When a complex of an interstitial Cr atom and a substitutional Ga impurity in diamond cubic Si (Fd-3m) (charge 0, spin 5/2, about C3v symmetry, nucleus: Cr with 9 Si at 2.50 to 2.76 Å and 1 Ga at 2.51 Å, part of the defect and with the most spin) is calculated with DFT-HSE06 (remark: transition-metal guests' couplings missed their lab check; the orbital term is left out, and may be large), the weakest principal component of the chromium-53 hyperfine interaction is 17.2 MHz, the ⁵³Cr A-tensor principal component of second-largest magnitude is 17.7 MHz, the strongest principal component of the chromium-53 hyperfine interaction is 17.7 MHz and the core contribution to the hyperfine constant A_iso(⁵³Cr) is 42.6 MHz.
When HfO2:Sc (Pca2₁, 12.5% cation-site substitution, 3.12% of O sites vacant for charge balance) ((001) layer under equibiaxial strain of +2%, one Hf28Sc4O62 special quasi-random cell, domain-wall-free polarization reversal through the tetragonal phase) is calculated with DFT-r2SCAN (remark: not checked against measurements; the tetragonal structure is distorted), the ΔE between final and initial polarization states, E_final − E_initial, with dopants kept on their original sites is 37.8 meV per formula unit and the c-axis spontaneous polarization, half the polarization change on switching is 40.9 μC/cm2.
When W-for-Ni substitution at the NiAl(110)‖bcc-Ta(110) coincidence interface (areal solute density 1/0.70 nm⁻², commensurate 2:3 surface cells, θ = 0°, ε(Ta) = 0.1%, 0.1%) is calculated with DFT-r2SCAN (remark: this method missed its lab check; an idealized interface, with no sites tried inside the Ta; the conductor would break within itself first), the Δ(2γ_int) per solute atom in the Rice-Wang model, solute on the NiAl fracture surface (negative = embrittling) is 0.76 eV and the change in ideal work of separation per unit area on solute segregation, solute remaining on the NiAl surface is 0.18 J/m2.
We ran DFT-HSE06 on Co on Sn's site in rutile SnO2 (P42/mnm) (charge +1, spin 1, about C2v symmetry, nucleus: O with 1 Co at 1.81 Å and 2 Sn at 2.13 Å, 1.81 Å from the atom with the most spin) (remark: the ground state is unsure) and found that its isotropic hyperfine interaction with the oxygen-17 nucleus is -0.14 MHz, its A_dip(¹⁷O) (A∥ = A_iso + 2A_dip) is -9.99 MHz, its ¹⁷O nuclear quadrupole coupling e²Qq/h is -7.39 MHz, its nuclear quadrupole coupling asymmetry η is 0.87, its integrated spin magnetization in the atom's Voronoi volume is 0.029 electrons and its PAW-sphere p spin population of the atom is 0.022 electrons.
When the band of the antisymmetric deformation of CH3 bonded to C (mixed with the scissor of CH2 bonded to C and N; 3 modes per cell) at the reacting site after the step (O)2Hf(NEtMe)2* + H2O → (O)2Hf(NEtMe)(OH)* + HNEtMe (earlier: Hf(NEtMe)4 binds at O-H and loses NEtMe as HNEtMe, then the grafted group loses NEtMe as HNEtMe to another O-H) on amorphous SiO2 with 4.1 OH per nm² (1.5 nm² cell) is calculated with rev-vdW-DF2 (remark: not checked against measurements; one small patch, and a learned potential made the glass; the product may have lower forms), the surface-normal component of the infrared intensity per cell is 4.0 km/mol.
When atomic oxygen on the stepped (211) surface of iridium (O coverage 15.1 atoms/nm² (11 per cell), most weakly bound adatom at its most stable site, the rest staying adsorbed) is calculated with rev-vdW-DF2, the largest O-induced displacement of a host atom (all O atoms in the cell combined) is 0.54 Å and the elastic energy stored in the cell's host lattice by all its oxygen atoms is 2.87 eV.
We ran HISS on Hg substituting for Al in corundum (Al2O3) (spin-polarized, total moment 1 μB at charge state 0 and 0 μB at charge state -1) (remark: such values missed their lab check) and found that its emission bandwidth at 0 K for electron capture by a center of charge 0 is 0.61 eV and its photoluminescence linewidth at 0 K for recombination of a valence-band hole with the defect in charge state -1 is 0.56 eV.
When an O vacancy near the interface of monoclinic HfO2(001) on amorphous SiO2 (6.0 Å into the amorphous SiO2 from interface 1, total charge 0, reaction: Si-Si + HCl → Si-Cl + H-Si) is calculated with r2SCAN+rVV10 (remark: one path at one site in one model; not checked against measurements), the apparent reaction barrier measured from the isolated neutral site and gaseous HCl is 1.11 eV and the E_FS relative to neutral site + HCl(g) is -0.82 eV.
When a B atom (in B2H6; bonded to 4 H, and to Hf of the surface) of reacted B2H6 (rearranged) on F-terminated monoclinic HfO2(001) (7.6 bridging F/nm²) (adsorption density 0.95 nm⁻²) is calculated with r2SCAN+rVV10 (remark: one of several forms of this termination; the surface is metastable, as it has a lower form; other products may be lower), the smallest bond length d(B–H) is 1.19 Å, the maximum B–H bond length is 1.29 Å, the adsorbate–substrate bond distance d(B–Hf) is 2.69 Å and the height relative to the topmost heavy atom of the surface before adsorption is 1.5 Å.
We ran transition-state theory on r2SCAN+rVV10 on the reaction GaMe3 → GaMe2* + Me* (dissociative adsorption) on bare Al(111) (1.10 nm² cell) (remark: this method missed its lab check on barriers) and found that its log₁₀ of the rate of crossing the barrier from the gas, per free site, in s⁻¹, at p = 1 Torr and T = 300 °C is 4.2, its log₁₀ of the rate of crossing the barrier from the gas, per free site, in s⁻¹, at p = 1 Torr and T = 400 °C is 3.7, its log10 of the rate constant in s⁻¹ from the adsorbed state at 100 °C is 11.7, its log10 of the rate constant in s⁻¹ from the adsorbed state at 200 °C is 11.9, its log10 of the rate constant in s⁻¹ from the adsorbed state at 300 °C is 12.1 and its log10 of the rate constant in s⁻¹ from the adsorbed state at 400 °C is 12.2.
When C on N's site next to Hf on Al's site in wurtzite AlN (P63mc) (charge -1, spin 1/2, about Cs symmetry, nucleus: Al with 4 N at 1.85 to 1.91 Å, 5.29 Å from the atom with the most spin) is calculated with DFT-HSE06 (remark: the isotropic part lacks core polarization), the ²⁷Al isotropic hyperfine coupling constant is 32.4 MHz and the ²⁷Al anisotropic hyperfine constant b (A∥ = a + 2b) is 1.57 MHz.
We ran harmonic transition-state theory on rev-vdW-DF2 on the reaction Cu(P(CH3)3)(acac)* → Cu(acac)* + P(CH3)3* on Al-terminated θ-CuAl2(001) precovered with 5.5 C2H5 per nm² (1.83 nm² cell, acac: acetylacetonate) (remark: this method missed its lab check on clean surfaces' barriers; the surface itself rearranges; the layer rearranges into a higher form than its reference, and a lower one may exist; a lower path, on which other bonds change too, may exist; any barrier to entering the layer is left out; may be too fast, as any rise to the separated fragments isn't counted) and found that its base-10 logarithm of the reaction probability per incident gas molecule at 300 °C, if not blocked by the layer is -8.8.
We ran r2SCAN ΔSCF on HSE06 geometries on a C atom (bonded to 3 Si at 1.88 to 1.90 Å and 1 P at 1.89 Å; bonded to the added P; 1.4 Å into the 4H-SiC from the interface at the Si face (0001) of 4H-SiC) at a Si dangling bond (backed by three C) with P in place of the Si (charge 0; 0.6 Å into the 4H-SiC from the interface at the Si face (0001) of 4H-SiC) in a stack of SiO2 on 4H-SiC(0001) and (000-1) (remark: atoms' shifts narrowly missed their lab check; one small model of the interface) and found that its C 1s chemical shift relative to the same atom in the absence of the defect is 0.36 eV.
We ran DFT-r2SCAN on an O atom (bonded to 1 In and 3 Zn; to 2 In and 2 Zn without the defect; 2.72 Å from the defect) at interstitial H (charge -1; as H on metal; nearest metals In at 1.8 Å, In at 1.9 Å, Zn at 2.8 Å, Ga at 2.9 Å and Zn at 3.2 Å) in amorphous indium gallium zinc oxide with an atomic ratio of In:Ga:Zn = 5:1:3 (remark: not checked against measurements; a learned potential made the glass; usually not the lowest form at this charge; without the cell's charged background, about 0.2 eV higher per unit of positive charge; with the core hole its sign may differ) and found that its initial-state O 1s core-level binding energy shift relative to the O average in the defect-free film is -0.14 eV and its initial-state O 1s core-level shift (CLS) from the same atom's binding energy in the pristine structure is 0.17 eV.
When an F atom (bonded to Ge of the surface; F-surface Ge 1.76 Å) of reacted SF4 (split into F2S (on Ge) and 2 × F (on Ge)) on bare Ge(100) in the p(2×2) buckled-dimer reconstruction (adsorption density 0.78 nm⁻²) is calculated with HSE06 ΔSCF on r2SCAN+rVV10 geometries (remark: its lab check passed, but had no case like this; other products may be lower), the F 1s binding energy (referenced to the vacuum level of the adsorbate-free surface, calibrated to one measured line) is 688.77 eV.
We ran DFT-r2SCAN on a regular O atom near the interface of SiO2 on Si0.75Ge0.25(001) strained to Si (0.3 Å into the Si0.75Ge0.25 from interface 1, total charge +1, reaction: H in a bond of the channel → H on the interface's O) (remark: one path at one site in one model; not checked against measurements) and found that its activation energy of the forward reaction is 1.74 eV, its reverse activation energy is 1.45 eV and its energy of reaction (final minus initial state) is 0.29 eV.
When a bilayer of HfSSe (S-Hf-Se from the bottom) on SnS2 in AbC AcB stacking (sites lettered from the bottom, anions in capitals, strained to a common lattice) is calculated with rev-vdW-DF2 (remark: not checked against measurements; sensitive to the choice of valence shells), the vertical distance between the nearest atomic planes of adjacent layers is 3.032 Å.
When scission of the Si-H bond of SiF3-H by HF with H3O⁺ in water (reactants plus 3 explicit H2O, preformed etchant complex conc. 1 M, associative mechanism) is calculated with ωB97M-V/SMD//B3LYP-D4 (remark: this method missed its lab check), the ΔG of the reactant complex vs. separated reactants (25 °C) is 28.2 kJ mol⁻¹, the Gibbs energy of the first transition state relative to the separated reactants (Si-F forms, Si-O forms and H transfer, 25 °C) is 60.5 kJ/mol, the free energy ΔG of the reaction intermediate referenced to infinitely separated reactants (adduct, 25 °C) is 47.8 kJ mol⁻¹, the ΔG_TS2 (Si-H breaking + H transfer, T = 25 °C, relative to the free reactants) is 71.9 kJ mol⁻¹ and the G_rel of the product complex (25 °C, reference: infinitely separated reactants) is -59.8 kJ mol⁻¹.
We ran r2SCAN+rVV10 on the reaction O-H* + Sn(NMe2)4 → O-Sn(NMe2)3* + HNMe2 (first ligand exchange) on hydroxylated anatase TiO2(001) with 4.7 terminal OH/nm² (surface cell area 1.28 nm²) (remark: this method missed its lab check on barriers; a barrierless path may exist; a higher saddle may lie on the way; other bonds change too; the saddle covers only a later part of the step; the saddle covers only part of the step) and found that its E_a,rev (from adsorbed products) is 0.62 eV.
We ran HSE06 on r2SCAN geometries on an O atom (bonded to 1 In and 3 Zn; 2.57 Å from the defect) at an O vacancy with one H 2.3 Å away (charge -1; as H on metal; the missing O was bonded to 1 In and 3 Zn; the metals nearest to the vacant site are In at 1.5 Å, Zn at 1.7 Å, Zn at 1.9 Å, Zn at 2.4 Å and Zn at 3.4 Å) in amorphous In-Zn oxide (In:Zn = 1:1) (remark: such values missed their lab check; a learned potential made the glass; it may ionize in a larger cell; metals trap two of the electrons, and in HSE06 such forms are almost never as stable as charge +1) and found that its ¹⁷O quadrupole coupling constant (C_Q) is -3.97 MHz.
When top-layer SnSSe (Se-Sn-S from the bottom) over bottom-layer GaSe, AbbA CbA stacking (stacking order: bottom → top, anions: uppercase, in-plane lattices: strained to match) is calculated with HSE06 on r2SCAN+rVV10 geometries (remark: not checked against measurements), the theoretical band gap E_g is 1.34 eV.
We ran r2SCAN molecular dynamics on a recoiling O atom in InGaZnO4 (layered, Ga/Zn-ordered structure, axes b < a < c, bonded to 1 Ga and 3 In, 182-atom cell at 0 K, kicked about 3° off [100], 62° from pointing at a bonded neighbour, on a line that passes 0.9 Å from the In atom 3.9 Å ahead, one trajectory after a recoil of 14.3 eV) (remark: may be off, as a trajectory didn't conserve energy well) and found that its kinetic energy of the primary knock-on atom at 2.57 fs is 13.87 eV, its kinetic energy of the primary knock-on atom at 4.28 fs is 13.25 eV, its kinetic energy of the primary knock-on atom at 6.02 fs is 12.47 eV, its kinetic energy of the primary knock-on atom at 8.69 fs is 11.11 eV, its kinetic energy of the primary knock-on atom at 12.46 fs is 8.98 eV and its kinetic energy of the primary knock-on atom at 18.9 fs is 5.34 eV.
We ran r2SCAN with semicore states on an O atom (bonded to 3 In at 2.06 to 2.10 Å) in amorphous In2O3 (defect-free, quenched sample 5) (remark: such values missed their lab check; a learned potential made the glass) and found that its ¹⁷O quadrupole coupling constant (C_Q) is 5.21 MHz.
When TiI4 adsorbed on Al-terminated γ-TiAl(110) precovered with 8.8 CH3 per nm² (1.37 nm² surface supercell) is calculated with r2SCAN+rVV10//rev-vdW-DF2 (remark: the same calculation in rev-vdW-DF2 missed its lab check on clean surfaces; the surface itself rearranges; the energy of spin polarization is rev-vdW-DF2's; the layer rearranges into a lower form than its reference; the layer has a lower arrangement that the search missed; the search may have missed a lower arrangement of the layer; may include a further rebuilding of the surface; the layer is metastable; the slab's lower magnetic state isn't used), the adsorption energy (negative values indicate binding) is -0.75 eV.